Calculations on Ta2Mn in I4/mmm with DFT-HSE06 yield a calculated band gap Eg of 0.00 eV.
With r2SCAN+SOC, we obtain for a magnesium atom occupying an aluminum lattice site in Ta3AlC2 MAX phase (12.5% Mg doping) a mean density of states in a window of roughly ±0.4 eV centred on EF of 0.239 states/eV per atom.
With DSH, we obtain for NaAlPO4F in C2/c a calculated largest eigenvalue gap in the neighborhood of the Fermi level of 10.45 eV and a calculated occupied-unoccupied gap of 10.45 eV.
With DFT-PBEsol, we obtain for the (001) surface plane of La3FeC3 in Cmcm (film thickness 10.9 Å) a mean density of states in a window of roughly ±0.2 eV centred on EF of 0.719 states/eV per atom, an electron spin polarization in an energy window around EF of 8.83 % and a max. atomic spin moment ms of 0.558 μB.
With DFT-HSE06, we obtain for neutral antisite scandium on the aluminum sublattice in ScMnAl in Imma (36 atoms per supercell) a mean density of states in a window of roughly ±0.4 eV centred on EF of 0.572 states/eV per atom, an electron spin polarization in an energy window around EF of -32.03 %, a cell spin magnetic moment of 35.68 μB and a max. atomic spin moment ms of 3.739 μB.
With r2SCAN+D3(BJ), we obtain for the (110) surface plane of RhZnSb in F-43m (film thickness 8.6 Å) a specific surface energy of 1.30 J m⁻².
In the lab, SbAsS3 (amorphous) shows an optical gap of 1.93 eV (film, 298 K, indirect allowed Tauc fit, as-prepared, optical transmission). With rVV10, we obtain for SbAsS3 in Pnma a calculated largest eigenvalue gap in the neighborhood of the Fermi level of 1.275 eV and a calculated occupied-unoccupied gap of 1.275 eV.
Calculations on TaNbN in Cm with MS2 yield a mean density of states in a window of roughly ±0.4 eV centred on EF of 0.388 states/eV per atom.
With r2SCAN+SOC, we obtain for a neutral vacant titanium site (site 2 of 2) in TiMoSiC3 in P3m1 (48 atoms per supercell) a mean density of states in a window of roughly ±0.4 eV centred on EF of 0.227 states/eV per atom.
Calculations on Pd5AuAs in P4/mmm with SevenNet-l3i5 (machine-learned potential) yield an average volume per atom of 16.6 Å3/atom.
Calculations on the (110) surface plane of AgCl in P42/mnm (film thickness 22.5 Å) with HISS (remark: doubtful: it includes the strain energy of another functional's geometry) yield a specific surface energy of 0.28 J m⁻².
Calculations on neutral antisite sulfur on the silver sublattice in CsMgAgS2 in Cmme (30 atoms per supercell) with HISS yield a calculated largest eigenvalue gap in the neighborhood of the Fermi level of 2.364 eV, a calculated occupied-unoccupied gap of 1.370 eV, a cell spin magnetic moment of 1 μB and a max. atomic spin moment ms of 0.374 μB.
With DFT-r2SCAN, we obtain for a neutral Al-on-Sm antisite in SmZn2Al2 in I4/mmm (25-atom cell, from the pure elements) (remark: not the ground state) a defect formation enthalpy ΔHf of 3.65 eV.
Calculations on the (101) surface plane of VW2Cr3 in P4/mmm (film thickness 11.2 Å) with r2SCAN+rVV10 (remark: doubtful: it includes the strain energy of another functional's geometry) yield a specific surface energy of 4.15 J m⁻².
Calculations on the (100) surface plane of SrLa5Au6 in Cmmm (film thickness 7.9 Å) with SG4 yield a mean density of states in a window of roughly ±0.2 eV centred on EF of 0.843 states/eV per atom.
Calculations on ordered NbTe0.75Se0.25S in Pm with HSE06+D3(BJ) (remark: doubtful: it includes the strain energy of another functional's geometry) yield an E_form of -0.87 eV/atom.